Calculated properties

r2SCAN run on θ-Al2O3 [C2/m], N on O's site next to Si on Al's site, charge +1, at a 3-fold site of O, C1 symmetry finished: mean distance from Si to 3 O neighbours (for the defect's Si) = 1.653 Å, bond length N-Si (at the defect) = 1.717 Å, net spin moment = 1 μB
RPBE at r²SCAN's lattice run on monoclinic ZrO2 [P21/c], F on O's site next to Si on Zr's site, charge +1, at a 3-fold site of O, C1 symmetry finished: mean distance from Si to 3 O neighbours (for the defect's Si) = 1.758 Å, mean distance from F to 2 Zr neighbours (for the defect's F) = 2.216 Å